Calculated properties

## HfZrVTiO8 (space group Pm)
DFT (PBE) results
remark: doubtful: it includes the strain energy of another functional's geometry
E_f: -3.01 eV/atom

## B4N3As (space group P3m1)
GFN1-xTB (tight binding) results
density of states N(E) averaged over approximately EF ± 0.4 eV: 0.025 states/eV per atom

## WC-type niobium mononitride (11-20) surface, t_film = 10.3 Å
PET-OMAD-S (machine-learned potential) results
γ_surf: 2.81 J m⁻²

## rock-salt ZnO (space group Fm-3m)
DFT (PBE) results
lattice parameter a: 4.330 Å
theoretical density: 6.658 g/cm^3
mean nearest-neighbor separation: 2.165 Å
average distance from Zn to its 6 nearest neighbors: 2.165 Å
experiment: a = 4.28 Å (rock salt, high-pressure allotrope), density 6.91 g/cm³ (rock salt)